At the PBEsol on HSE06 geometries level, Ga on Al's site next to Li on Al's site in wurtzite AlN [P63mc] (charge +1, spin 3/2, about Cs symmetry, nucleus: Li with 4 N at 2.01 to 2.10 Å, part of the defect, 2.09 Å from the atom with the most spin) shows a contact hyperfine coupling to the lithium-7 nucleus of -5.88 MHz, an anisotropic ⁷Li hyperfine constant b (A∥ = a + 2b) of -0.62 MHz, a ⁷Li quadrupole coupling constant (QCC) of 0.04 MHz and a local spin population from Voronoi analysis of 0.102 electrons.
At the CCSD(T)//ωB97X-D3(BJ) level, the gas-phase dissociation GeMe3(OMe) → GeMe3 + OCH3 (remark: not checked against measurements) shows a 0 K bond dissociation energy of 4.14 eV.
According to RPBE, diffusion of tungsten along the Σ3 (111)[1-10] symmetrical tilt grain boundary in face-centered cubic iridium (remark: the same calculation in r2SCAN missed its lab check) has a substitutional W energy relative to the most stable W site there of 0.00 eV and an energy of the W_Ir–v_Ir pair above the most favourable W configuration there of 1.11 eV.
At the r2SCAN level, B interstitial at a threading edge dislocation in CSi [P6_3mc, hexagonal] (4H, Burgers vector b = 1/3⟨11-20⟩, dislocation line ∥ [0001], (1-100) glide plane, most stable core found, one defect every 10.1 Å along the dislocation) (remark: this method missed its lab check in Si; may not be converged with the cell's size; a better reconstructed core would probably bind less) shows a defect–dislocation binding energy at EF = EV + 0.69 eV, positive for attraction of 8.09 eV and a defect–dislocation binding energy at EF = EV + 1.38 eV, positive for attraction of 9.01 eV.
According to r2SCAN+rVV10, polar orthorhombic (Pca21) ZrO2 with Mg on 6.25% of the cation sites and Mo on 6.25% of the cation sites (fully relaxed, single Zr28Mg2Mo2O64 SQS) has an εr^S (static, mean) of 27.1, a static relative permittivity εr along the long axis a at constant strain of 22.0, an εb at fixed strain (static) of 28.5 and a polar-axis (c) static dielectric constant, strain-clamped of 30.8.
According to optB88-vdW on rev-vdW-DF2 geometries, an ordered monolayer of the carboxylic acid C13H26O2 (R-COOH → RCOO* + H*, R = dodecyl, H* on a surface anion) on β-Ga2O3, clean (010) surface (remark: not checked against measurements; the uncoated surface has a lower, rebuilt form; a small difference, which magnifies errors) has a reaction energy ΔEr per molecule inserted into the monolayer (from 1.46 to 2.91 molecules/nm², negative if downhill) of -3.2 eV and a reaction energy ΔEr per molecule inserted into the monolayer (from 2.91 to 4.37 molecules/nm², negative if downhill) of -3.6 eV.
At the HSE06 on r2SCAN geometries level, a Zn atom (bonded to 4 O; 2.34 Å from the defect) at an O vacancy with one H 3.7 Å away (charge -1; as H on metal; the missing O was bonded to 1 In and 2 Zn; the metals nearest to the vacant site are Zn at 1.7 Å, In at 1.8 Å, Zn at 1.8 Å, Zn at 3.0 Å and In at 3.4 Å) in a-InZnO (In:Zn = 2:1) (remark: such values missed their lab check; a learned potential made the glass; it may ionize in a larger cell; metals trap two of the electrons, and in HSE06 such forms are almost never as stable as charge +1) shows a ⁶⁷Zn NMR quadrupolar coupling parameter C_Q of -29.8 MHz.
At the HSE06 level, F_O-Al_Si in HfO4Si [I4_1/amd, tetragonal] (charge -1, spin 1/2, about Cs symmetry, nucleus: O with 1 Si at 1.60 Å and 2 Hf at 2.14 to 2.18 Å, 2.14 Å from the atom with the most spin) (remark: this charge is never the stable one; the sign means little, as η is near 1) shows a ¹⁷O quadrupolar coupling constant CQ of 2.85 MHz and a ηQ of 0.99.
According to PBEsol ΔSCF on HSE06 geometries, a Si atom (bonded to 2 O at 1.59 to 1.92 Å and 2 C at 1.86 to 1.87 Å; 1.9 Å from the defect's centre; 0.6 Å into the 4H-SiC from the interface at the Si face (0001) of 4H-SiC) at a C vacancy (charge +2; 1.3 Å into the 4H-SiC from the interface at the Si face (0001) of 4H-SiC) in a stack of SiO2 on 4H-SiC(0001) and (000-1) (remark: atoms' shifts narrowly missed their lab check; one small model of the interface; atoms move off their sites; the frozen core made Si's shifts 12% too large in test molecules) has a Si 2p CLS vs. the same atom with the defect absent of 1.85 eV, a Si 2p chemical shift due to initial-state effects, relative to the same atom in the defect-free system of 1.83 eV and a final-state component of the Si 2p CLS vs. the same atom in the defect-free cell of 0.02 eV.
At the PBEsol level, the band of the Ge-Si stretch of SiH3 bonded to Ge (one mode per cell) at the reacting site after the step Si2H6(g) → SiH3* + SiH3* (at neighbouring atoms of two dimers in one row (bare Si and bare Ge)) on Si(001)-(2×1) surface terminated with hydrogen except at the reaction site (supercell cross-section 2.4 nm²) (remark: not checked against measurements; the product may have lower forms; less sure, as it couples to atoms that were held; rough, from few k-points) shows an IR band intensity per simulation cell (sum over both field directions parallel to the surface) of 0.5 km/mol.
According to PBEsol, the band of the Si-O stretch of O bonded to Hf and Si (one mode per cell) at the reacting site after the step O-H* + HfCp2Me2 → O-Hf(C5H5)2Me* + CH4 on α-cristobalite SiO2(101) with 4.9 single silanols per nm² (1.6 nm² cell) (remark: not checked against measurements; the product may have lower forms) has an IR intensity per cell with the field normal to the surface of 320 km/mol.
According to HSE06 on r2SCAN+rVV10 geometries, an α-PbO2-type TiO2 supercell of 16 formula units with 1 Ti replaced by Y and another 1 by V (most stable of the configurations tested, unstressed) (remark: the same calculation in r2SCAN+rVV10 missed its lab check; the rutile cell can't hold a distortion that may lower it; these methods wrongly put other TiO2 phases below rutile; the α-PbO2-type cell's phonons weren't tested) has an energy relative to rutile of -23.9 meV per formula unit.